## Si dangling-bond defect of the Si_2O≡Si type near the interface of Al₂O₃ on Si(001), 0.6 Å into the Si from interface 1, the upper (001) face of Si against Al2O3, total charge +1, reaction: Si-H + H in a bond of the channel → bare Si + H2
HISS results
remark: one path at one site in one model; an end point may not be fully relaxed; the path dips below its end; the same calculation in HSE06 missed its lab check
energy of the final state relative to the neutral dangling bond alone, H2 in the gas and a hole at the valence edge of Si: -0.54 eV